DFT results

Crystal & Symmetry & Method & Heat of formation [eV per atom] \\
\hline
Hg3ZnF4 & P21/c & r2SCAN+rVV10 & -1.65 \\
cubic InNb₆Rh & Pm3̄, #200 & r²SCAN & -0.17 \\
monoclinic C₂CsLaO₆ & C2/c, #15 & r²SCAN & -2.31 \\
orthorhombic Al₂C₂Sr & Amm2, #38 & r²SCAN & -0.19 \\
rhombohedral Hf₃Mg₄N₇ & R3, #146 & r²SCAN & -1.48 \\
α-lithium metagallate & - & r2SCAN+rVV10 & -2.23 \\
tetragonal O₃₂PRuSn₂Zr₁₂ & I4̄2m, #121 & r²SCAN & -3.18 \\
monoclinic CsMoO₇Re & Cc, #9 & r2SCAN+U+rVV10 & -1.97 \\
orthorhombic BaCu₂S₄Zr & P222₁, #17 & r2SCAN+rVV10 & -1.33 \\
orthorhombic Pt₅SiTi & Cmcm, #63 & r²SCAN & -0.68 \\
orthorhombic Be₃Se₄Zn & Pmn2₁, #31 & r2SCAN+rVV10 & -0.90 \\
Al2SiSe & Pna21 & HSE & -0.37 \\
triclinic GdO₂₈Sn₂TaV₈ & P1̄, #2 & r2SCANh & -2.56 \\
orthorhombic FO₄Sc₃ & Pnma, #62 & r²SCAN & -3.90 \\
Ta2Co3Ru & P63/mmc & r²SCAN & -0.14 \\
tetragonal AuH₃Hf₄ & P4̄m2, #115 & r²SCAN & -0.45 \\
orthorhombic Al₂BeGeO₆ & Pnma, #62 & r²SCAN & -2.80 \\
rhombohedral IrNi₃O₆ & R3, #146 & r²SCAN & -1.04 \\
Al4Mo2O9 & P-3c1 & r2SCAN+U & -2.85 \\
tetragonal Ca₃Ga₂O₁₂Sn₃ & I4̄2d, #122 & r²SCAN & -2.40 \\
Ca3Y2Si3O12 & I41/acd & r²SCAN & -3.40 \\
rhombohedral C₈PdSb₈Zr₁₂ & R3̄m, #166 & r²SCAN & -0.79 \\
monoclinic B₁₃Hf₂Sc₅ & Pm, #6 & r²SCAN & -0.82 \\
orthorhombic Cd₄O₁₄SbTa₃ & Pmma, #51 & r²SCAN & -2.27 \\
orthorhombic Cu₁₆O₂₄Sr₇Zn & Pmm2, #25 & r2SCAN+U & -1.50 \\
Pr2VO4(AsO4) & I-4m2 & r²SCAN & -2.90 \\
TiTe4 & P4/mcc & r²SCAN & -0.46 \\
orthorhombic beryllium silicon nitride & Pmc2₁, #26 & r²SCAN & -1.40 \\
trigonal O₄V₂Zr & P3₁21, #152 & r²SCAN & -2.76 \\
rhombohedral KNO₂Zr₂ & R3m, #160 & r²SCAN & -2.47 \\
trigonal In₃Mg₂N₄Na₂Zr₈ & P3m1, #156 & r²SCAN & -0.97 \\
orthorhombic BaO₅Sn₂ & Cmcm, #63 & HSE & -1.91 \\